hexagonal gallium nitride (GaN) (P6$_3$mc), Mn on Ga's site at the threading edge (a-type) dislocation, Burgers vector 1/3⟨11-20⟩, line along [0001], glide plane (1-100), core structure: 5/7 ring, one defect per 10.4 Å of line / r²SCAN / nearest-neighbour distance of Mn in the bulk, charge state -1: 2.06 Å / net charge on the manganese atom from Löwdin population analysis, for the bulk defect with total charge -1: 1.31 e / Hirshfeld moment on the Mn atom in the bulk crystal (q = -1): 4.31 μB
gas-phase dissociative electron attachment e⁻ + HfCp2Me2 → HfCpMe2⁻ + Cp / PBE0-D3(BJ)//ωB97X-D3(BJ) (remark: not checked against measurements) / thermochemical threshold at 0 K: 4.11 eV